* solid Co(C8H5F3NO)3 (C8H5F3NO has SMILES [O-]C(=Cc1ccccn1)C(F)(F)F), molecular crystal, space group P21/c, 4 formula units per primitive cell: rev-vdW-DF2 mean r(Co–O) 1.902 Å, mean r(Co–N) 1.952 Å, minimum intermolecular F–H distance 2.42 Å, closest approach of carbon atoms in different molecules 3.31 Å, minimum intermolecular O–H distance 2.50 Å, minimum intermolecular Co–C distance 4.33 Å